Computed values

We ran r2SCAN on Cd₄HgSeTe₄ [I-4, tetragonal] (under uniaxial strain of -1.2% in the [110] direction) and found that its theoretical smallest direct gap is 0.742 eV.
We ran MACE-MPA-0 (machine-learned potential) on TiRh4 [I4/mmm] (on the lattice of CrRh4) (remark: without LO-TO splitting) and found that its top zone-centre optical mode is 212 cm⁻¹.
We ran PBEsol on titanium niobium aluminum carbide (TiNb₅Al₂C₄) [P3m1, trigonal] and found that its theoretical bandgap is 0.00 eV.
We ran r2SCAN on tetragonal rutile VO₂ (at the lattice parameters of CrO₂) and found that its avg. NN distance rNN is 1.888 Å and its V-site bond length averaged over the 6 nearest neighbours is 1.903 Å.
We ran r2SCAN on zinc cadmium selenide (ZnCd₂Se₃) [I2₁2₁2₁, orthorhombic] and found that its mixing enthalpy with respect to P6222 ZnSe and P6222 CdSe is 11.05 meV per atom.
We ran HSE06 on Cd₃TeS₂ [C2, monoclinic] (remark: doubtful) and found that its theoretical smallest direct gap is 1.328 eV.
In the lab, Cu3Al2 (phase not stated) shows a formation enthalpy of -26.2 kcal/mol (298 K). We ran LDA on intermetallic Cu₃Al₂ [I4/mmm, tetragonal] (remark: doubtful: it includes the strain energy of another functional's geometry) and found that its heat of formation is -0.21 eV per atom.
When barium copper arsenide (BaCuAs) [P6₃/mmc, hexagonal] is calculated with PBEsol, the cell volume per atom is 24.2 Å³/atom.
We ran PBEsol on zirconium scandium gallium oxide (Zr₆ScGa₂O₃) [C2/m, monoclinic] and found that its heat of formation is -1.43 eV per atom.
When intermetallic Zr₂PdAu [P4/mmm, tetragonal] is calculated with EAM (force field), the shear modulus (VRH average) is 23.39 GPa, the Young's modulus (Voigt–Reuss–Hill average) is 66.49 GPa, the c11 is 166.4 GPa, the c12 is 124.7 GPa, the c13 is 137.1 GPa and the c33 is 140.9 GPa.
When intermetallic LiNbIrTl [F-43m, cubic] is calculated with PBEsol, the bulk modulus B0 is 166 GPa.
We ran PBEsol on Cu₂GaAlSe₂S₂ [P1, triclinic] and found that its speed of sound (longitudinal, polycrystalline) is 5.154 km s⁻¹, its polycrystalline shear wave velocity is 2.670 km s⁻¹ and its Debye temperature ΘD from the average sound velocity is 329.5 K.
When cesium rubidium lithium bromide (CsRbLi₄Br₆) [C2/m, monoclinic] is calculated with PBEsol, the εs is 12.1.
We ran r2SCAN on LaPtIn3 [I4mm] (-1% biaxial strain in the (001) plane) and found that its lowest zone-center optical phonon frequency (negative if imaginary) is 34.20 cm⁻¹.
We ran HSE06 on intermetallic Ti₂ZrNi [P4/mmm, tetragonal] and found that its heat of formation is -0.10 eV per atom.
We ran PBEsol on TiIrRuGe [I-4m2] (on the lattice of TiIrCoGe) and found that its theoretical bandgap is 0.00 eV.